compound, symmetry, case, method, result
DyCd2, P6/mmm, -, "r2SCAN, harmonic", "lowest optical phonon at Γ (negative if imaginary) by r2SCAN 71 cm⁻¹; highest phonon at Γ without the LO shift by r2SCAN 156 cm⁻¹; lowest phonon among the waves that double the cell (negative if imaginary) by r2SCAN 33 cm⁻¹; most imaginary phonon (negative, or 0 if there is none) by r2SCAN -9 cm⁻¹; top of the phonon spectrum by r2SCAN 163 cm⁻¹"
La2RuRh4B4, Fmmm, -, "r2SCAN, harmonic", "lowest optical phonon at Γ (negative if imaginary) by r2SCAN 101 cm⁻¹; highest phonon at Γ without the LO shift by r2SCAN 690 cm⁻¹; lowest phonon among the waves that double the cell (negative if imaginary) by r2SCAN 60 cm⁻¹; most imaginary phonon (negative, or 0 if there is none) by r2SCAN 0 cm⁻¹; top of the phonon spectrum by r2SCAN 690 cm⁻¹; mean phonon frequency by r2SCAN 280 cm⁻¹"
TiV2C2, Immm, element: C, "r2SCAN, harmonic", "lowest optical phonon at Γ (negative if imaginary) by r2SCAN 223 cm⁻¹; highest phonon at Γ without the LO shift by r2SCAN 694 cm⁻¹; lowest phonon among the waves that double the cell (negative if imaginary) by r2SCAN 91 cm⁻¹; most imaginary phonon (negative, or 0 if there is none) by r2SCAN 0 cm⁻¹; top of the phonon spectrum by r2SCAN 719 cm⁻¹; mean phonon frequency by r2SCAN 429 cm⁻¹"
In4SnS4, Pa-3, -, "r2SCAN, harmonic", "lowest optical phonon at Γ (negative if imaginary) by r2SCAN 40 cm⁻¹; highest phonon at Γ without the LO shift by r2SCAN 321 cm⁻¹; lowest phonon among the waves that double the cell (negative if imaginary) by r2SCAN 34 cm⁻¹; most imaginary phonon (negative, or 0 if there is none) by r2SCAN 0 cm⁻¹; top of the phonon spectrum by r2SCAN 323 cm⁻¹; mean phonon frequency by r2SCAN 171 cm⁻¹"